Computed values

α-Zn2V2O7 (space group C2/c) by r2SCAN -> ΔHf -2.24 eV atom⁻¹
monoclinic Ge₂SiSb₃ (space group C2/m) by r²SCAN+D4 -> ΔHf 0.07 eV atom⁻¹
trigonal Mg₂Ga₂Se₄S (space group P3̄m1) by rev-vdW-DF2 -> ΔHf -0.93 eV atom⁻¹
orthorhombic GeSe₂ (space group Ibam) by r²SCAN+rVV10 -> ΔHf -0.26 eV atom⁻¹ [experiment: GeSe2 (phase not stated): formation enthalpy -93.2 kJ/mol (single crystal, 298.15 K, mean of two discrepant calorimetric methods, uncertainty 12 kJ/mol, fluorine combustion)]
Zn3TeSe2 (space group Cc) by r²SCANh -> ΔHf -0.80 eV atom⁻¹
monoclinic MnPt₂Se₆ (space group C2/m) by r2SCAN -> ΔHf -0.52 eV atom⁻¹
orthorhombic SrLaGa₃ (space group Cmcm) by r²SCAN+rVV10 -> ΔHf -0.69 eV atom⁻¹
cubic Bi₄Ge₃O₁₂ (space group I4̄3d) by r²SCANh -> ΔHf -1.59 eV atom⁻¹
tetragonal Sr₃Ga₂O₆ (space group I4/mmm) by HSE06 -> ΔHf -2.46 eV atom⁻¹
orthorhombic Ca₂TmTaO₆ (space group Imm2) by r2SCAN -> ΔHf -3.37 eV atom⁻¹
orthorhombic CuAsTe (space group Pnma) by vdW-DF3-opt2 -> ΔHf -0.01 eV atom⁻¹
inverse spinel MgFe₂O₄ (space group P4₁22) by r2SCAN -> ΔHf -2.08 eV atom⁻¹ [experiment: MgFe2O4 (Fd-3m): formation enthalpy -2.115 eV/atom (298 K)]